Simulation summary

| formula | space group | case | functional | remark | result |
|---|---|---|---|---|---|
| Ga4Al2N4SbP | No. 8 | +3% biaxial strain in the (100) plane, other dimensions held | r²SCAN+SOC | - | DOS near E_F (about ±0.4 eV) 0.081 states/eV per atom; energy relative to the unstrained structure 25.50 meV/atom; half-trace of the in-plane stress tensor (compression negative) 8.670 GPa |
| ordered Sr0.5Ca0.5TiO3 | No. 26 | - | SOGGA11 | doubtful: it includes the strain energy of another functional's geometry | heat of formation -2.7 eV per atom |
| 3R-TaS2 | - | -3% uniaxial strain along [0001] | HSE06+D3(BJ) | - | calculated band gap E_g 0.0 eV |
| NaSrAlH6 | No. 216 | +1.5% shear strain between [001] and [110] | DFT-HSE06 | - | calculated band gap E_g 3.6 eV |
| In3SiCN3 | No. 6 | - | PBEsol on HSE06 bands with spin–orbit coupling | - | directionally averaged electron mobility at room temperature 1119 cm2/V·s; μ_p at room temperature (isotropic average) 103.5 cm2/V·s |
| Pb4CdSe5 | No. 87 | - | DFT-r2SCAN | - | mean atomic volume 28 Å³ per atom |
| Ca2AlNO2 | No. 36 | - | r²SCAN+D3(BJ) | - | lowest optical phonon frequency at Γ (imaginary shown as negative) 101.4 cm^-1; average electronic part of the relative permittivity 3.594; long-wavelength refractive index n_∞ averaged over polarisation directions 1.896 |
| SbAlB2P4 | No. 6 | on the lattice of GaAlB2P4 | DFT-HSE06 | - | DOS near E_F (about ±0.2 eV) 0.229 states/eV per atom |
| BaGa4Ge3 | P4/mmm | - | DFT (LDA) | - | calculated band gap E_g 0.0 eV |
| TaWB | Cmcm | - | DFT-r2SCAN | - | mean atomic volume 13 Å³ per atom |
| Si2N2O | No. 36 | - | DFT-r2SCAN | - | lowest optical phonon frequency at Γ (imaginary shown as negative) 184.4 cm^-1; isotropic average of the lattice thermal conductivity tensor at room temperature 92.35 W/(m K); Tr(κ_L)/3 at room temperature with zero isotopic mass variance 93.97 W/(m K) |
| ScPtCuZn | F-43m | - | DFT-HSE06 | without LO-TO splitting | highest-frequency Γ mode without LO–TO splitting 251 cm^-1 |